[hybrid DFT (HSE06)] MgO (magnesium oxide), Na substituting for Mg, charge 0, spin 1/2, about Cs symmetry, nucleus: Na with 6 O at 2.17 to 2.23 Å, part of the defect, 2.23 Å from the atom with the most spin (remark: HSE06, which gave the structure, may spread the hole too far; its structure isn't quite that of the measured centre): quadrupole coupling eQVzz/h of ²³Na = 2.21 MHz, field-gradient asymmetry η = 0.03, net spin on the atom (in its Voronoi cell) = 0.002 electrons, net s spin on the atom (in its PAW sphere) = -0.002 electrons, net p spin on the atom (in its PAW sphere) = 0.001 electrons